DFT results

formula; symmetry; system; theory; result
Al5 Co2 Pt1; I4/mmm; -; DFT-PBEsol; "elastic modulus C33 163.8 GPa; elastic modulus C44 78.52 GPa; VRH Poisson's ratio 0.334; polycrystalline longitudinal sound velocity 5.770 km s⁻¹; speed of sound (shear waves, polycrystal) 2.878 km s⁻¹; Debye temperature from elastic constants 408.2 K"
Ir8Si; I4/mmm; on the lattice of Ni8Si; DFT-PBEsol; "elastic modulus C33 1629 GPa; elastic modulus C44 606.5 GPa; VRH Poisson's ratio 0.346; polycrystalline longitudinal sound velocity 8.043 km s⁻¹; speed of sound (shear waves, polycrystal) 3.904 km s⁻¹; Debye temperature from elastic constants 599.3 K"
Co3 Ti2 Zn1; R-3m; -; DFT (r2SCAN); "elastic modulus C33 333.8 GPa; elastic modulus C44 75.97 GPa; VRH Poisson's ratio 0.303; polycrystalline longitudinal sound velocity 6.570 km s⁻¹; speed of sound (shear waves, polycrystal) 3.496 km s⁻¹; Debye temperature from elastic constants 501.0 K"
Cu1 Pd2 Sc3; P-3m1; cell parameters taken from Sc₃Au₂Cu; DFT-PBEsol; "elastic modulus C33 139.2 GPa; elastic modulus C44 32.18 GPa; VRH Poisson's ratio 0.328; polycrystalline longitudinal sound velocity 4.636 km s⁻¹; speed of sound (shear waves, polycrystal) 2.346 km s⁻¹; Debye temperature from elastic constants 297.6 K"
As2 Ba2 Cu1 Li1; P-6m2; -; DFT-PBEsol; "elastic modulus C33 75.53 GPa; elastic modulus C44 33.05 GPa; VRH Poisson's ratio 0.222; polycrystalline longitudinal sound velocity 4.112 km s⁻¹; speed of sound (shear waves, polycrystal) 2.459 km s⁻¹; Debye temperature from elastic constants 276.6 K"
Ni5 P1 Sn1; P4/mmm; -; DFT-PBEsol; "elastic modulus C33 287.2 GPa; elastic modulus C44 70.44 GPa; VRH Poisson's ratio 0.345; polycrystalline longitudinal sound velocity 5.766 km s⁻¹; speed of sound (shear waves, polycrystal) 2.804 km s⁻¹; Debye temperature from elastic constants 409.5 K"
Ag1 Fe2 Ti3; P4/mmm; -; DFT (r2SCAN); "elastic modulus C33 206.5 GPa; elastic modulus C44 73.62 GPa; VRH Poisson's ratio 0.304; polycrystalline longitudinal sound velocity 5.985 km s⁻¹; speed of sound (shear waves, polycrystal) 3.174 km s⁻¹; Debye temperature from elastic constants 436.1 K"
ordered AlAs₀.₈Sb₀.₂; I-4; -; DFT-PBEsol; "elastic modulus C33 101.5 GPa; elastic modulus C44 47.62 GPa; VRH Poisson's ratio 0.271; theoretical Vickers hardness (H_v, empirical model) 5.556 GPa; polycrystalline longitudinal sound velocity 5.523 km s⁻¹; speed of sound (shear waves, polycrystal) 3.097 km s⁻¹"
Sc8 Si1; I4/mmm; -; DFT-PBEsol; "elastic modulus C33 86.20 GPa; elastic modulus C44 41.68 GPa; VRH Poisson's ratio 0.293; polycrystalline longitudinal sound velocity 5.628 km s⁻¹; speed of sound (shear waves, polycrystal) 3.043 km s⁻¹; Debye temperature from elastic constants 362.4 K"
Ag8Ge; I4/mmm; -; DFT (r2SCAN); "elastic modulus C33 123.2 GPa; elastic modulus C44 41.97 GPa; VRH Poisson's ratio 0.376; polycrystalline longitudinal sound velocity 3.702 km s⁻¹; speed of sound (shear waves, polycrystal) 1.651 km s⁻¹; Debye temperature from elastic constants 214.4 K"
tetradymite-type Bi2SeTe2; R-3m; -; r2SCAN+rVV10; "elastic modulus C33 33.20 GPa; elastic modulus C44 17.74 GPa; VRH Poisson's ratio 0.244"
GaAl4BAs6; P3m1; -; DFT-PBEsol; "elastic modulus C33 162.2 GPa; elastic modulus C44 37.70 GPa; VRH Poisson's ratio 0.268; theoretical Vickers hardness (H_v, empirical model) 6.332 GPa; polycrystalline longitudinal sound velocity 5.658 km s⁻¹; speed of sound (shear waves, polycrystal) 3.185 km s⁻¹"
Ag1 Al4 Ni3; P4/mmm; -; DFT-PBEsol; "elastic modulus C33 199.8 GPa; elastic modulus C44 104.9 GPa; VRH Poisson's ratio 0.318; polycrystalline longitudinal sound velocity 6.159 km s⁻¹; speed of sound (shear waves, polycrystal) 3.180 km s⁻¹; Debye temperature from elastic constants 454.1 K"
SrI2; R-3m; -; rev-vdW-DF2; "elastic modulus C33 15.15 GPa; elastic modulus C44 4.93 GPa; VRH Poisson's ratio 0.287"
Al6 Ba5; P-6m2; -; DFT (r2SCAN); "elastic modulus C33 54.55 GPa; elastic modulus C44 14.74 GPa; VRH Poisson's ratio 0.240; polycrystalline longitudinal sound velocity 3.667 km s⁻¹; speed of sound (shear waves, polycrystal) 2.145 km s⁻¹; Debye temperature from elastic constants 221.6 K"
In2 Mg3 Pt2; R-3m; -; hybrid DFT (HSE06); "elastic modulus C33 148.3 GPa; elastic modulus C44 24.26 GPa; VRH Poisson's ratio 0.365; polycrystalline longitudinal sound velocity 3.908 km s⁻¹; speed of sound (shear waves, polycrystal) 1.802 km s⁻¹; Debye temperature from elastic constants 225.9 K"